Calculated properties

Task: estimate the vdW-DF2 result for Zn<sub>4</sub>CdMg<sub>3</sub>O<sub>8</sub> (Pm) (-1.2% equibiaxial strain in (001)).
Answer: calculated electronic band gap 1.7 eV